crystal  symmetry  case  theory  remark  highest phonon wavenumber at q = 0 (without LO–TO splitting) [1/cm]
PtCu  P4/mmm  at 9 GPa  PBE  without LO-TO splitting  249
MgC2  I4/mmm  -  PBE  without LO-TO splitting  1891